| crystal | space group | theory | result | experiment |
|---|---|---|---|---|
| calcio-olivine (Ca<sub>2</sub>SiO<sub>4</sub>) | - | Boltzmann equation in r2SCAN | r2SCAN BTE coherent share of κ<sub>lat</sub> at 300 K 5.75 %; ratio of κ<sub>L</sub> in the most conductive direction to that in the least conductive at 300 K (Boltzmann transport, r²SCAN) 1.70; r2SCAN BTE phonon thermal conductivity κ<sub>ph</sub> in the direction of poorest heat conduction at 300 K 5.24 W/m·K; mean relative phonon linewidth at 300 K (BTE, r2SCAN) 1.45 %; average κ<sub>L</sub> (r2SCAN, 300 K) 7.42 W/m·K | - |
| NaBiO2 | C2/c | r²SCAN | bulk modulus 48 GPa | - |
| As2Se3 | R-3m | HSE | calculated smallest direct gap 0.86 eV | As2Se3 (phase not stated): smallest direct gap 2.0 eV (single crystal, 300 K, optical absorption) |
| SrAgIn<sub>4</sub> intermetallic | Cmcm | r²SCAN | intrinsic London penetration depth from r²SCAN, with any correction for spin-orbit coupling 53 nm; ξ<sub>0</sub> (clean limit, r2SCAN + any SOC correction) 1073 nm; r2SCAN λ⟨ω²⟩ with spin-orbit correction where applied 44 meV²; α²F-weighted log-average phonon energy from r2SCAN, including any correction for SOC 7.3 meV; thermodynamic critical field μ₀H_c(T = 0 K) 4 mT | - |